Calculated properties

thermal atomic layer deposition of Mo5Si3 from MoOCl4 followed by Si2H6 on the Si-terminated Mo5Si3(110) surface, doses: 10 Pa for 2 s then 100 Pa for 10 s, with 5 s purges by a mean-field microkinetic model on RPBE//rev-vdW-DF2 (worse than guessing on published processes) (remark: this model missed its lab check; saturation is unsure, as dense layers rebuild the surface; no growth of Mo5Si3, with solid SiO2 favoured; that may be false, as this functional puts deposition too far uphill) -> net per-cycle Mo growth at 100 °C 0.040 atoms/nm², net per-cycle Si growth at 100 °C 0.080 atoms/nm², net per-cycle Mo growth at 200 °C 0.00 atoms/nm², net per-cycle Si growth at 200 °C 0.00 atoms/nm²
thermal ALD of Mo on Mo(111) using CpMo(CO)2(η3-C3H5) followed by HCOOH, doses: 10 Pa for 2 s then 100 Pa for 10 s, with 5 s purges by a mean-field microkinetic model on r²SCAN+rVV10//rev-vdW-DF2 (worse than guessing on published processes) (remark: this model missed its lab check; the precursor already loosens a ligand as it lands; the model has no sink for the precursor's carbon, so any that stays limits growth; saturation is unsure, as dense layers rebuild the surface; self-limited growth, with solid MoC favoured) -> net per-cycle Mo growth at 300 °C 0.57 atoms/nm², net per-cycle Mo growth at 400 °C 0.21 atoms/nm²
thermal atomic layer deposition of MoSi2 on the Si-terminated (10-11) surface of hexagonal MoSi2 using MoCl5 followed by Si3H8, doses: 10 Pa for 2 s then 100 Pa for 10 s, with 5 s purges by a mean-field microkinetic model on RPBE//rev-vdW-DF2 (worse than guessing on published processes) (remark: this model missed its lab check; some by-products' volatility is assumed; saturation is unsure, as dense layers rebuild the surface; etching; that may be false, as this functional puts deposition too far uphill; the amount may depend on the film's assumed reach) -> net per-cycle Mo growth at 400 °C -5.0 atoms/nm², net per-cycle Si growth at 400 °C -10 atoms/nm²
thermal ALD of Mo2N on Mo/N-terminated β-Mo2N(001) from MoF6, then H2, then NH3, doses: 10 Pa for 2 s then 100 Pa for 10 s then 100 Pa for 10 s, with 5 s purges by a mean-field microkinetic model on r²SCAN+rVV10//rev-vdW-DF2 (worse than guessing on published processes) (remark: this model missed its lab check; the model lacks some of a nitride's states, so a lack of growth may be false; saturation is unsure, as dense layers rebuild the surface; no growth of Mo2N; that may be false, as this functional puts deposition too far uphill) -> net per-cycle Mo growth at 100 °C 0.00 atoms/nm², net per-cycle N growth at 100 °C 0.00 atoms/nm², net per-cycle Mo growth at 200 °C 0.00 atoms/nm², net per-cycle N growth at 200 °C 0.00 atoms/nm², net per-cycle Mo growth at 300 °C 0.00 atoms/nm², net per-cycle N growth at 300 °C 0.00 atoms/nm²